DFT results

1. Ir2Si3 (space group P6_3/mmc): r²SCAN B0 210 GPa
2. AlInF6 (space group R-3): r²SCAN B0 30 GPa
3. Al2Ni4Y3 (space group C2/m): r²SCAN B0 100 GPa
4. Li4Ba3Sn8 (space group C2/m): r²SCAN B0 33 GPa